[r2SCAN] Al3Ru2 (space group I4/mmm, tetragonal): density = 6.95 g/cm³, energy above competing phases = -20 meV/atom, cohesive energy = 5.44 eV/atom, states at Fermi level = 0.23 per eV per atom